Calculated properties

formula & space group & case & method & remark & substitution energy [eV] \\
\hline
calcium antimonide (CaSb) & P$\bar{6}$2m & Si at the Sb position (site 2 of 2), site fraction 1/18 & r2SCAN+D3(BJ) & - & 1.91 \\
NaH3PNO3 & P63 & Sr substituting for Na, 1 in 6 & PBEsol+D3(BJ) & doubtful: it includes the strain energy of another functional's geometry & 1.01 \\
AgCu$_{2}$PS$_{4}$ & Pmn2$_{1}$ & Mn at the P position, site fraction 1/4 & r2SCAN+rVV10 & - & -0.45 \\
orthorhombic AgCNS & - & W at the Ag position, site fraction 1/8 & DFT (PBEsol) & - & 3.52 \\